third transition state in the aqueous cleavage of the Ge-Si bond of GeF3-SiH3 (a cluster model of SiGe) by F⁻, 3 further explicit waters, etchant at 1 mol/L, associative path; at this point: Ge-Si breaks and 2 H transfers / ωB97M-V/SMD//B3LYP-D4 / Wiberg bond order (WBO) of the germanium–silicon bond to the leaving group: 0.17 / partial charge on the central Ge from IAO population analysis: 1.83 e / IAO atomic charge on the departing Si atom: -0.02 e